{"formula": "h-boron nitride", "case": "defect pair of O incorporated on the N sublattice and O incorporated on the N sublattice, at the measured lattice, charge +1, spin 1/2, about Cs symmetry, nucleus: B with 1 N at 1.46 Å and 2 O at 1.56 Å, with the most spin", "xc": "HSE06", "remark": "in a test radical the isotropic part was over 25% off the all-electron value", "a_iso(¹¹B) [MHz]": 526, "A_dip(¹¹B) (A∥ = A_iso + 2A_dip) [MHz]": 38.6}
{"formula": "Al8SbAs7", "sg": "F-43m", "case": "Ni on Al's site, an ordered alloy, on the 16e site with 3 As + 1 Sb neighbours at a mean 2.49 Å, with the pure elements as reservoirs", "xc": "rev-vdW-DF2 with HSE06 band edges", "remark": "not checked against measurements", "defect formation energy E^f for a mid-gap Fermi level [eV]": 1.87, "most stable charge state with the Fermi level at midgap [e]": 0.00}
{"formula": "wurtzite ZnO", "sg": "P63mc", "case": "Se on O's site, in its lowest form at each charge", "xc": "HSE06", "remark": "one charge is only metastable; not checked against measurements", "E(+/2+) - E_VBM [eV]": 0.37, "pressure coefficient of ε(+2/+1) − EV [meV/GPa]": -32, "linear pressure coefficient of E_CBM − ε(+2/+1) [meV/GPa]": 48}
{"formula": "C-type yttria", "case": "Si incorporated on the Y sublattice, Y site with 6 O ligands, mean bond length 2.28 Å, net spin moment 1 μB when the charge is +2 and 0 μB when it is +1", "xc": "DD-r2SCAN", "remark": "such values missed their lab check", "emission FWHM at 0 K for electron capture in charge state +2 [eV]": 0.57}
{"formula": "reaction Cu(CF3C(O)CC(CF3)O)(cod)* → Cu(cod)* + CF3C(O)CC(CF3)O* on Al/Cu-terminated η2-CuAl(001) (axes b < c < a)", "case": "cod: 1,5-cyclooctadiene", "xc": "harmonic transition-state theory on rev-vdW-DF2", "remark": "this method missed its lab check on barriers", "log10 of the rate constant of the forward reaction in s⁻¹ at 200 °C": 10.3, "log10 of the rate constant of the forward reaction in s⁻¹ at 300 °C": 10.7, "log10 of the rate constant of the forward reaction in s⁻¹ at 400 °C": 11.0, "log10 of the reverse rate constant in s⁻¹ at 300 °C, per site at unit coverages": 3.4}
{"formula": "threefold-coordinated Si atom with one dangling bond and three Si neighbours, near the interface between SiO2 and Si(001) (model no. 3)", "case": "0.8 Å into the Si from interface 2, total charge 0, reaction: Si• + HF → Si-F + H", "xc": "RPBE + transition-state theory with a kT/h prefactor", "remark": "one path at one site in one model; the released atom ends up bonded, not free; the products have a lower arrangement; not checked against measurements", "log10 of the ZPE-corrected reverse rate constant in s⁻¹ at 125 °C": -1.1, "log10 of the ZPE-corrected reverse rate constant in s⁻¹ at 400 °C": 4.9}
{"formula": "Ir(111), with a quarter layer of O in fcc hollows (2×2)", "case": "surface Ir atom (bonded to 9 Ir, and to Cl of the adsorbate; 1.2 Å below the adsorbate-free surface's top heavy atom; one of 2 alike) beside intact adsorbed SnCl4, coverage 0.98 per nm²", "xc": "r2SCAN on r2SCAN+rVV10 geometries", "remark": "at best metastable, as a reacted form is lower", "net Bader charge of the iridium atom in the ground state [e]": 0.10, "QTAIM charge of Ir in the presence of the core hole, including the hole's charge [e]": -0.07}
{"formula": "InMe3 adsorbed on α-cristobalite SiO2(101) with 4.9 OCH3 per nm²", "case": "coverage 0.61 per nm², reacted: split into InC2H6 (on O) and C2H6 (with CH3 from the surface, unbound), 1 In-C bond opened", "xc": "HSE06-D3//r2SCAN+rVV10", "remark": "not checked against measurements; other products may be lower", "reactive adsorption energy relative to the gas-phase molecule (negative = exothermic) [eV]": -2.26}
{"formula": "magnesium oxide", "case": "defect pair of an O vacancy and Ti incorporated on the Mg sublattice, charge -1, spin 3/2, about C4v symmetry, nucleus: Mg with 5 O at 2.12 to 2.13 Å, 3.92 Å from the atom with the most spin", "xc": "PBEsol on HSE06 geometries", "remark": "not a gapped ground state in this method; the isotropic part lacks core polarization", "²⁵Mg isotropic hyperfine coupling constant [MHz]": 3.87, "b(²⁵Mg) = (A∥ − a)/2 [MHz]": 0.09}
{"formula": "amorphous InGaZnO_x (In/Ga/Zn molar ratio 1/3/2)", "case": "O atom (bonded to 3 Ga; 3.17 Å from the defect) at an O vacancy holding one H (charge -1; as H on metal; the missing O was bonded to 2 Ga and 1 Zn; nearest metals Ga at 1.5 Å, Ga at 1.7 Å, Zn at 2.3 Å, Ga at 3.2 Å and Ga at 3.3 Å)", "xc": "r2SCAN", "remark": "such values missed their lab check; a learned potential made the glass; metals trap two of the electrons, and in HSE06 such forms are almost never as stable as charge +1", "¹⁷O C_Q [MHz]": 4.67, "electric field gradient asymmetry parameter": 0.36}
{"formula": "V2AlC", "sg": "P63/mmc", "case": "O trapped at a vacancy of Al", "xc": "r2SCAN", "remark": "not checked against measurements", "base-10 logarithm of the number of vacancies per host atom needed to bind half of the oxygen atoms at 100 °C": -6.5, "base-10 logarithm of the number of vacancies per host atom needed to bind half of the oxygen atoms at 400 °C": -4.2, "base-10 logarithm of the number of vacancies per host atom needed to bind half of the oxygen atoms at 800 °C": -3.1}
{"formula": "Si–N bond cleavage in Si(CH3)3-NHSiH3 (a cluster model of SiCN) by H2F3⁻ in aqueous solution", "case": "3 more waters included explicitly, 1 mol dm⁻³ etchant, proceeds directly with no adduct", "xc": "ωB97M-V/SMD//B3LYP-D4", "remark": "this method missed its lab check; ωB97M-V's Si-N barriers are far below those from measured etch rates", "Gibbs free energy barrier at 25 °C (largest rise from the reactants or any preceding minimum) [kJ mol⁻¹]": 52.2, "log10 of the per-bond transition state theory rate in s⁻¹ at 25 °C in 1 M etchant": 3.7, "dilute-limit log k at 25 °C (k = second-order Eyring rate constant per bond in M⁻¹ s⁻¹)": 3.7}
{"formula": "4H-silicon carbide", "case": "Os incorporated on the Si sublattice, 4H polytype, charge -1, spin 1/2, on the hexagonal site of Si, about Cs symmetry, nucleus: C with 3 Si at 1.85 to 1.88 Å and 1 Os at 2.00 Å, 2.0 Å from the atom with the most spin, mean of 2 alike", "xc": "HSE06", "¹³C isotropic hyperfine parameter a_iso [MHz]": -9.34, "¹³C anisotropic hyperfine parameter b (A∥ = a + 2b) [MHz]": 2.85, "net unpaired spin inside the atomic Voronoi polyhedron [electrons]": 0.037, "integrated s spin density inside the atomic PAW sphere [electrons]": -0.001, "site-projected net spin of p character (PAW sphere) [electrons]": 0.004}
{"formula": "NiSi2", "sg": "Fm-3m", "case": "Ca migration by the vacancy mechanism, on Si's site, paired with a vacancy of Si", "xc": "RPBE on r2SCAN geometries", "remark": "not checked against measurements", "impurity–vacancy binding energy (positive if attractive) [eV]": 1.16}
{"formula": "an extra Ta atom in amorphous Ru80P20", "case": "relaxed from the largest voids, mean over sites", "xc": "r2SCAN", "remark": "a learned potential made the glass", "Bader charge of Ta at the saddle point of the lowest-barrier hop [e]": 1.46, "Ta Bader volume in the transition state for the lowest-barrier migration hop [Å³]": 12.4, "local moment on the Ta atom at the top of the lowest migration barrier [μB]": 0, "d_min(Ta–X), X = any atom, at the lowest-energy-barrier saddle point [Å]": 2.51}
{"formula": "interstitial H near the interface of SiO2 on the polar faces of 4H-SiC (model 3)", "case": "1.2 Å into the amorphous SiO2 from interface 1, the Si face, (0001), of 4H-SiC against SiO2, bonded to 1 C at charge +1, bonded to 1 Si at charge -1", "xc": "HSE06", "remark": "one site in one model; this method missed its lab check", "A_iso(29Si) of the atom with the highest spin population, q = 0 [MHz]": -645.6}
{"formula": "AlH3(N(CH3)3) adsorbed on Al/Rh-terminated RhAl(110) precovered with 15.8 Al per nm²", "case": "supercell area of 1.01 nm²", "xc": "rev-vdW-DF2", "remark": "this method missed its lab check on clean surfaces; the surface itself rearranges; an adsorbed state may be short-lived; it may split as it lands", "adsorption energy penalty vs. the clean surface (positive = weaker binding) [eV]": 1.88}
{"formula": "an extra N atom in amorphous Ti35Si22N43", "case": "mean over cells, most stable site half filled in equilibrium with ideal N2 gas", "xc": "r2SCAN", "remark": "not checked against measurements; a most stable site has a host atom moved to another place, and a lower one may have been missed; a learned potential made the glass", "log₁₀(p/bar) of the gas at 25 °C": -60.3, "log₁₀(p/bar) of the gas at 100 °C": -46.3, "log₁₀(p/bar) of the gas at 400 °C": -21.6}
{"formula": "cubic copper", "sg": "Fm-3m, no. 225", "case": "Br randomly substituted for Cu, N_defects/N_sites = 2.9/100", "xc": "PBEsol", "DOS at EF [states/(eV atom)]": 0.29}
{"formula": "Be-doped wurtzite Zn0.67Mg0.33O with Be on 4.17% of cation sites", "case": "zero stress, one Zn30Mg16Be2O48 special quasirandom structure (SQS), single-domain", "xc": "r2SCAN", "remark": "not checked against measurements", "piezoelectric constant e33 [C m⁻²]": 1.38, "piezoelectric constant e31 [C m⁻²]": -0.62, "piezoelectric constant e15 [C m⁻²]": -0.45, "thin-film piezoelectric stress constant e31,f (clamped) [C m⁻²]": -1.35}
{"formula": "pristine W(110) after an uptake of 7.1 Cl atoms nm⁻²", "case": "recoil ejection of W from the surface, kick along the outward normal to the W atom, which has 10 W-W and 2 W-Cl bonds to the surface and lies 1.93 Å below the highest atom, 0.85 nm² cell at 0 K, one trajectory after a recoil of 13.18 eV, the departing fragment being the kicked atoms with any ligands that hung on them, less any that have broken away", "xc": "r2SCAN molecular dynamics", "kinetic energy associated with the fragment's normal velocity at 15.07 fs [eV]": 11.83, "kinetic energy associated with the fragment's normal velocity at 31.36 fs [eV]": 8.55, "kinetic energy associated with the fragment's normal velocity at 47.26 fs [eV]": 6.49, "kinetic energy associated with the fragment's normal velocity at 69.23 fs [eV]": 4.76, "kinetic energy associated with the fragment's normal velocity at 95 fs [eV]": 3.22, "kinetic energy associated with the fragment's normal velocity at 121.79 fs [eV]": 2.17}
{"formula": "indium phosphide", "case": "Na incorporated on the In sublattice, charge -1, spin 1/2, about C3v symmetry, nucleus: P with 3 In at 2.50 to 2.51 Å and 1 Na at 2.66 Å, 4.55 Å from the atom with the most spin, mean of 3 alike", "xc": "PBEsol on HSE06 geometries", "net unpaired spin inside the atomic Voronoi polyhedron [electrons]": 0.027}
{"formula": "hafnon (hafnium silicate)", "case": "defect pair of a Si antisite on the Hf site and a Si antisite on the Hf site, charge +3, spin 3/2, about C1 symmetry, nucleus: Si with 4 O at 1.60 to 1.71 Å, part of the defect, 7.06 Å from the atom with the most spin", "xc": "DD-PBE0 on HSE06 geometries", "remark": "the isotropic part lacks core polarization", "Fermi-contact hyperfine coupling a for silicon-29 [MHz]": 0.13, "axial component b of the ²⁹Si hyperfine tensor (A∥ = a + 2b) [MHz]": -0.08}
{"formula": "transition state of the gas-phase ligand exchange Sc(N(CH3)2)3 + Si2H6 → ScH(N(CH3)2)2 + CH3N(CH3)SiH2SiH3", "case": "reaction path with 2S+1 = 1", "xc": "ωB97X-D3(BJ)", "imaginary frequency ν‡ (absolute value) [cm-1]": 77, "Sc–Si bond length (additional bond between the reactants) [Å]": 2.88, "MBO(Sc–Si) for the additional bond between reactants 1 and 2": 0.23, "Hirshfeld charge of the first reactant fragment [e]": 0.03}